Computed values

According to DFT-PBEsol, the band of the O-H stretch of weakly hydrogen-bonded OH bonded to Si (2 modes per cell) at the reacting site before the step B-O-H* + HfCl4 → B-O-HfCl3* + HCl (earlier: BCl3 binds at O-H and loses Cl as HCl, then H2O replaces the grafted group's Cl with OH, releasing HCl (twice)) on α-cristobalite SiO2(101) with 4.9 single silanols per nm² (1.6 nm² cell) (remark: not checked against measurements) has an infrared intensity (per cell, field normal to the surface) of 2.0 km/mol.